| crystal | symmetry | system | functional | result |
|---|---|---|---|---|
| indium(III) arsenide | R-3m | cadmium atom occupying an indium lattice site, under +0.8% of biaxial strain in the (111) plane, 1 in 16 | DFT (PBEsol) | unit-cell edge length a 4.030 angstrom; c 9.648 angstrom; mean dopant–neighbour distance over the 6 closest atoms 2.839 angstrom; relative variation of the volume per atom -0.385 % |
| 3R-molybdenum diselenide | - | chlorine atom occupying a selenium lattice site (site 1 of 2), under -0.75% of biaxial strain in the (0001) plane, 7.14% Cl | PBE+D3(BJ) | unit-cell edge length a 3.259 angstrom; c 19.04 angstrom; mean dopant–neighbour distance over the 3 closest atoms 2.478 angstrom; relative variation of the volume per atom -0.209 % |